Computed values

DFT-r2SCAN predicts that Nb substituting for Sc (site 1 of 2) in Sc4InSnC2 (P-6m2, hexagonal) (site fraction 1/16) has a ΔE_sub of 0.27 eV.
DFT-PBEsol gives Au substituting for Cu in Cu2SnTe3 (Cm, monoclinic) (site fraction 1/10) a ΔE_sub of 0.19 eV.
r2SCAN+rVV10+SOC predicts that Hf substituting for Zr in Zr2Ni2GeSb (Fdd2, orthorhombic) (site fraction 1/8) (remark: doubtful: it includes the strain energy of another functional's geometry) has a ΔE_sub of 0.26 eV.
DFT-HSE06 predicts that Mo substituting for Si (12-fold site) in TiSi2 (C2/c, monoclinic) (site fraction 1/20) (remark: doubtful: it includes the strain energy of another functional's geometry) has a ΔE_sub of 1.29 eV.
r2SCAN+SOC predicts that N substituting for C (next to 6 Nb) in TiNbCAs (P-3m1, trigonal) (site fraction 1/8) has a ΔE_sub of -0.53 eV.
optB88-vdW predicts that Te substituting for S in AgAuS (P21/m, monoclinic) (site fraction 1/12) (remark: doubtful: it includes the strain energy of another functional's geometry) has a ΔE_sub of 0.51 eV.
OFR2 gives La substituting for Y (site 1 of 2) in Y6GaTe5 (C2/m) (1 in 18) (remark: doubtful: it includes the strain energy of another functional's geometry) a ΔE_sub of -0.36 eV.
DFT-HSE06 gives As substituting for Fe in rhombohedral BiFeO3 (R3c) (1 in 8) a ΔE_sub of 2.99 eV.
rev-vdW-DF2 gives W substituting for Hf in ordered Hf0.5Zr0.5V2 (F-43m, cubic) (site fraction 1/4) a ΔE_sub of 0.03 eV.
DFT-HSE06 predicts that Sn substituting for Bi (site 1 of 2) in SiBi4Te7 (P-3m1, trigonal) (site fraction 1/16) (remark: doubtful: it includes the strain energy of another functional's geometry) has a ΔE_sub of 0.27 eV.
DFT-HSE06 predicts that Si substituting for Sb (10-fold site) in RbKAuSb (Amm2, orthorhombic) (site fraction 1/8) has a ΔE_sub of 1.96 eV.
DFT (LDA) gives O substituting for N (site 3 of 3) in Sc3In2AlN6 (P-3m1, trigonal) (site fraction 1/18) (remark: doubtful: it includes the strain energy of another functional's geometry) a ΔE_sub of -1.83 eV.